DFT results

[HISS] (010)-oriented BaVSn2F8 surface [No. 2], slab thickness = 11.0 Å: magnetic moment = 0.2 μB/atom
[r2SCAN+D3(BJ)+SOC] HfZr2PtTe8 [No. 156], neutral missing Te atom (site 3 of 8), cell size N_atoms = 36: mean density of states in a window of roughly ±0.4 eV centred on E_F = 0.386 states/eV per atom
[PET-OMat-S (machine-learned potential)] Nb3MnS6 [P6322], Cu substituting for Mn, 1 in 4: ΔE_sub = 0.9 eV
[DFT-r2SCAN] Nb2Ir2In [No. 127]: ΔE_f = -0.5 eV per atom